DFT results

Q: What does DFT-HSE06 give for Sn on W's site in 2H-WSe2 [P63/mmc]?
A: The Sn–Se nearest-neighbour bond length for charge -2 is 2.61 Å and the Δr(Sn) from the lattice site, q = -2 is 0.05 Å.

Q: What does DFT-HSE06 give for a Sn substitutional on Cd (Sn_Cd) in cadmoselite (CdSe)?
A: The Sn–Se nearest-neighbour bond length for charge +1 is 2.68 Å and the Δr(Sn) from the lattice site, q = +1 is 0.02 Å.